HSE06 predicts that an O vacancy with added NH near the interface of amorphous HfO₂ on amorphous In₂O₃ (5.4 Å into the amorphous HfO2 from interface 1) (remark: one site in one model; a nearby site is lower; a lower state of another sort isn't counted; a lower structure may be missing; the passivant doesn't stay bonded at the defect; includes a wider rearrangement of the stack; not checked against measurements) has a passivation energy E_pass with N₂ and H₂ molecules as atom reservoirs, negative for exothermic, at mid-gap E_F of amorphous In₂O₃ of -0.11 eV and a passivation energy by reaction with NH₃ and release of H₂, negative if exothermic, Fermi level at midgap of amorphous In₂O₃ of 1.00 eV.
ωB97M-V//ωB97X-D3(BJ) gives the gas-phase dissociative electron attachment e⁻ + MoO2EtCl → MoO2Cl⁻ + C2H5 (remark: not checked against measurements; a ground state's spin is unsure) a thermochemical reaction threshold ΔE(0 K) of 0.22 eV.
PBEsol predicts that the solute element Co at the (110)-oriented free surface of cubic molybdenum (Im3̄m) (unreconstructed, with the step along [1-11], on the vicinal (5 4 -1) surface with terraces 11.5 Å wide, one Co per 8.1 Å of step, with Co in place of a top-layer Mo atom at the step's foot) has a Co site moment, m(Co) of 1.2 μB.
transition-state theory on optB88-vdW//r2SCAN+rVV10 predicts that the reaction Ru(tmm)(CO)3 → Ru(tmm)(CO)2* + CO (Ru(tmm)(CO)3 = tricarbonyl(trimethylenemethane)ruthenium) at a full inhibitor layer of methanesulfonic acid (bound by MeSO3H + OH* → CH3SO3* + H2O; 0.7 per nm²) on methylated a-SiO₂ (SiOCH model) with 2.8 Si-CH₃ and 1.4 OH per nm² (1.45 nm² cell, gas at 10 Pa) (remark: not checked against measurements; one patch of a glass that a learned potential made; the slab may have a lower form; with estimated vibrations) has a log₁₀ of the net reaction rate per surface site (s⁻¹) at 150 °C, side reactions ignored of -14.3, a log₁₀ of the net reaction rate per surface site (s⁻¹) at 250 °C, side reactions ignored of -11.7 and a log₁₀ of the net reaction rate per surface site (s⁻¹) at 350 °C, side reactions ignored of -9.9.